Simulation summary

HISS run on silicon substituting for gallium together with added hydrogen near the amorphous Al₂O₃/amorphous InGaZnO₄ interface, 2.1 Å into the amorphous InGaZnO4 from interface 1 (remark: one site in one model; shallow levels aren't counted) finished: charge state stable throughout the band gap of amorphous InGaZnO₄ = 2 e
rev-vdW-DF2 run on Si₂Cl₆ on Co/Si-terminated CoSi₂(110) finished: maximum Cl-Si bond length within the adsorbate = 2.08 Å, intramolecular Si–Si bond length of the adsorbed species = 2.37 Å
r2SCAN+rVV10 run on bulk crystalline AlF₃ in R-3c, etch reaction AlF3(s) + 2 NMe3(g) → AlF3(NMe3)2(g) finished: overall reaction energy per atom removed = 0.21 eV
DFT (r2SCAN) run on low-density a-InGaZnO₄ model with ρ = 5.24 g·cm⁻³, O atom (bonded to 2 In, 1 Ga and 1 Zn; 2.61 Å from the defect) at interstitial H (charge -1; as H on metal; nearest metals In at 1.8 Å, Zn at 2.7 Å, Zn at 2.7 Å, Ga at 2.9 Å and Ga at 3.3 Å) (remark: not checked against measurements; a learned potential made the glass; usually not the lowest form at this charge; without the cell's charged background, about 0.2 eV higher per unit of positive charge; with the core hole its sign may differ) finished: initial-state chemical shift of the O 1s binding energy from its mean in the defect-free film = 0.54 eV, initial-state oxygen 1s core-electron binding energy minus that of the same atom without the defect = -0.08 eV
a mean-field microkinetic model on optB88-vdW//rev-vdW-DF2 (worse than guessing on published processes) run on thermal ALD recipe for NiAl with Ni(PF₃)₄ first, Al(N(CH₃)₂)3 second and H₂ third on (110)-oriented, Al/Ni-terminated NiAl, doses: 10 Pa for 2 s then 100 Pa for 10 s then 100 Pa for 10 s, with 5 s purges (remark: this model missed its lab check; the cycles deposit an excess of the co-reactant's metal) finished: net growth per cycle of aluminum at a deposition temperature of 400 °C = 34 atoms/nm², net growth per cycle of nickel at a deposition temperature of 400 °C = 0.00 atoms/nm²
ωB97M-V with measured sublimation enthalpies run on the reaction MoCl4(g) + 2/3 Al(CH3)3(g) → Mo(s) + 2/3 AlCl3(g) + 2 CH3Cl(g) (remark: this method missed its lab check) finished: 298 K reaction enthalpy = -2.02 eV
r2SCAN+rVV10 run on SiMe3Cl adsorbed on fluorinated monoclinic HfO2(-111), with 18.3 F per nm², coverage 0.76 per nm², intact (remark: the surface is metastable, as it has a lower form; a bond of the surface opens) finished: Bader charge on the adsorbate (net, positive for electron loss) = 0.14 e, change in vacuum level on adsorption = -1.38 eV
HSE06 on r2SCAN geometries run on amorphous In-Ga-O with In:Ga = 1:1, In atom (neighbours O at 2.03, 2.06, 2.06 and 2.09 Å; nearest metal Ga at 3.25 Å; 2.54 Å from the defect) at interstitial H (charge 0; as H on metal; nearest metals In at 1.9 Å, Ga at 2.3 Å, In at 2.5 Å, Ga at 2.9 Å and In at 3.1 Å) (remark: a learned potential made the glass; the structure isn't a minimum in HSE06; this method's Ga and In couplings were 30 to 70% too small in two measured radicals; the isotropic part lacks core polarization; this form is never the stable one in HSE06) finished: Fermi contact term for ¹¹⁵In = -96.0 MHz, ¹¹⁵In hyperfine coupling tensor principal component (smallest in magnitude) = -93.0 MHz, ¹¹⁵In A-tensor principal value (middle by absolute value) = -95.0 MHz, largest-magnitude principal value of the ¹¹⁵In hyperfine tensor = -101 MHz
RPBE ΔSCF on r2SCAN+rVV10 geometries run on bare W(110), C atom (bonded to H and 2 C, and to 2 W of the surface; C-C 1.48 to 1.52 Å, C-surface W 2.29 to 2.49 Å) of intact adsorbed RuCp2, coverage 0.88 per nm² (remark: not checked against measurements; partly dissociated, with a bond stretched by over 18%) finished: vacuum-referenced C 1s binding-energy shift (work function of the adsorbate-free surface added) vs. C bonded to H, 2 C and Ru in gas-phase bis(cyclopentadienyl)ruthenium = -0.43 eV
r2SCAN+rVV10 run on pyridine adsorbed on Si(100)-(2×1), with one NH2 and one H on each dimer, and every NH2 on the same side of the row, coverage 0.85 per nm², intact finished: Bader charge on the adsorbate (net, positive for electron loss) = 0.01 e, change in vacuum level on adsorption = -0.41 eV
a mean-field microkinetic model on RPBE//rev-vdW-DF2 (worse than guessing on published processes) run on CpIr(CO)2/purge/O₂/purge/H₂/purge recipe for thermal ALD of Ir on Ir(111), doses: 10 Pa for 2 s then 100 Pa for 10 s then 100 Pa for 10 s, with 5 s purges (remark: this model missed its lab check; the precursor already loosens a ligand as it lands; the model has no sink for the precursor's carbon, so any that stays limits growth; etching, with solid C favoured; that may be false, as this functional puts deposition too far uphill; etching may be this functional's error) finished: net growth per cycle of iridium at a deposition temperature of 100 °C = -40 atoms/nm², net growth per cycle of iridium at a deposition temperature of 200 °C = -1300 atoms/nm², net growth per cycle of iridium at a deposition temperature of 300 °C = -12000 atoms/nm²
harmonic transition-state theory on r2SCAN+rVV10//rev-vdW-DF2 run on Ir(C₂H₄)(CO)₃* → Ir(CO)₃* + C₂H₄* on Al/Ir-terminated IrAl(110) (remark: the same calculation in rev-vdW-DF2 missed its lab check on barriers; the barrier may be too low, as DFT didn't follow the whole path; the barrier may be far too high, as the path may not begin at the reactant's lowest pose) finished: log10 of the forward rate constant in s⁻¹ at 200 °C = 4.9, log10 of the forward rate constant in s⁻¹ at 300 °C = 6.5, log10 of the forward rate constant in s⁻¹ at 400 °C = 7.6, log10 of the reverse reaction rate per site in s⁻¹ at unit coverages and 300 °C = 1.5
r2SCAN+rVV10 run on single In adatom on free-standing graphene containing a reconstructed V2(555-777) divacancy (remark: not checked against measurements) finished: ΔE‡ for passage through the sheet, relative to the landing site = 7.19 eV
HSE06 on r2SCAN geometries run on amorphous Ga-Zn-O with Ga:Zn = 1:2, Ga atom (neighbours O at 1.79, 1.83 and 1.88 Å; nearest metal Zn at 3.03 Å; 1.58 Å from the defect) with the most spin in its sphere at an O vacancy (charge +1; the missing O was bonded to 1 Ga and 3 Zn; nearest metals Ga at 1.6 Å, Zn at 2.0 Å, Zn at 2.2 Å, Zn at 2.3 Å and Zn at 3.2 Å) (remark: not checked against measurements; a learned potential made the glass; this method's Ga and In couplings were 30 to 70% too small in two measured radicals; the isotropic part lacks core polarization; this form is never the stable one in HSE06) finished: Ga-69 isotropic HFCC = 1716 MHz, ⁶⁹Ga principal HFCC (smallest in magnitude) = 1640 MHz, principal ⁶⁹Ga HFCC (middle in magnitude) = 1641 MHz, ⁶⁹Ga HFC tensor principal value of greatest magnitude = 1866 MHz
hybrid DFT (HSE06) run on bixbyite In₂O₃ in Ia3̄, point defect Fᵢ (remark: a lower state may be missing; a further charge may be stable; this method missed its lab check) finished: lowest stable charge state = -1 e
r2SCAN on HSE06 geometries run on ZB GaAs, point defect Vac_As, charge +2, spin 1/2, about C3v symmetry, nucleus: Ga with 3 As at 2.41 to 2.42 Å, with the most spin, mean of 3 alike (remark: this charge is never the stable one) finished: net unpaired spin inside the atomic Voronoi polyhedron = 0.191 electrons
hybrid DFT (HSE06) run on near-interfacial V_O in an amorphous ZrO₂/Al₂O₃ bilayer, both layers amorphous, 2.0 Å into the amorphous Al2O3 from interface 2, at a site bonded to 3 Al + 1 Zr (remark: one site in one model; includes a wider rearrangement of the stack; not converged with the cell's size; a lower structure may be missing; this method missed its lab check; includes rebonding) finished: mass-weighted structural difference between the equilibrium geometries in charge states +2 and 0 = 18.4 amu^½ Å
rev-vdW-DF2 run on reaction 19/3 AlI3(g) + 5 NiCl2(g) → Ni5Al3(s) + 10/3 AlCl3(g) + 19/2 I2(g) (remark: this method missed its lab check, putting depositions too far uphill) finished: reaction energy (electronic) = -4.34 eV, reaction free energy at 200 °C with each gas at 1 bar = -3.90 eV, reaction free energy at 300 °C with each gas at 1 bar = -3.80 eV, reaction free energy at 400 °C with each gas at 1 bar = -3.70 eV
TASK on r2SCAN geometries run on PbTe in Fm3̄m, anion-centered coherent twin boundary (CTB) on (111), repeated every 30 Å (remark: not checked against measurements) finished: calculated band gap of the perfect crystal = 1.759 eV
r2SCAN+rVV10 run on bare TiN(100), reaction MoCl5 → MoCl4* + Cl* at a full inhibitor layer of butylphosphonic acid (bound by BuPO3H2 → PC4H10O3* + ½ H2; 5.6 per nm²), less one molecule per cell,, 1.78 nm² cell (remark: not checked against measurements; an unconfirmed saddle) finished: apparent activation energy relative to the separated reactants = -1.00 eV, transition-state destabilization by the inhibitor (positive if raised), inhibited minus uninhibited surface at their respective best sites = 4.63 eV
hybrid DFT (HSE06) run on ordered Hf₀.₅Zr₀.₅O₂ in Pc, point defect Sb_Hf, polar orthorhombic phase, Hf and Zr in alternate (001) planes, charge -2, spin 1/2, about C1 symmetry, nucleus: Sb with 5 O at 2.04 to 2.45 Å, part of the defect, 3.32 Å from the atom with the most spin (remark: this charge is never the stable one; a lower, rearranged state exists) finished: electric quadrupole coupling eQV_zz/h of the antimony-121 nucleus = 231 MHz, quadrupole asymmetry parameter = 0.61, net unpaired spin inside the atomic Voronoi polyhedron = 0.056 electrons, s contribution to the site's PAW-sphere spin magnetisation = 0.008 electrons, PAW-sphere p spin population of the atom = 0.023 electrons, N_d↑ − N_d↓ in the atom's PAW sphere = 0.005 electrons
RPBE on r2SCAN geometries run on HfC in Fm3̄m, point defect Vac_C⁰, rich limits set by the pure elements or spontaneous vacancies, ignoring other compounds (remark: not checked against measurements) finished: formation energy under Hf-rich conditions = 0.00 eV, formation energy under C-rich conditions = 1.12 eV
DFT (r2SCAN) run on amorphous In-Ga-Zn oxide (In:Ga:Zn = 1:2:1), O atom (bonded to 2 In and 1 Ga; 3.45 Å from the defect) at an O vacancy holding two H (charge +2; as one H on metal and a hydroxyl; the missing O was bonded to 2 In, 1 Ga and 1 Zn; nearest metals Zn at 2.0 Å, Ga at 2.1 Å, In at 2.5 Å, In at 2.9 Å and Ga at 3.2 Å) (remark: such values missed their lab check; a learned potential made the glass) finished: ¹⁷O quadrupolar coupling constant C_Q = 4.91 MHz, η (EFG) = 0.17
DFT (r2SCAN) run on InGaZnO4 (R3m) with Zr on 25% of the In sites (3.1×10²¹ cm⁻³), crystal with Ga and Zn in separate layers, periodic array of neutral dopants, at the undoped r2SCAN lattice (remark: not checked against measurements) finished: average linear lattice strain if the cell were allowed to relax = 0.436 %, relative change in lattice parameter c on relaxing the cell = 0.056 %, eigenstrain perpendicular to the c axis = 0.627 %, ratio of linear lattice strain to dopant concentration, ε/N = 1.42 Å^3, calculated strain-induced band-gap shift (dopant lattice strain only) = -0.041 eV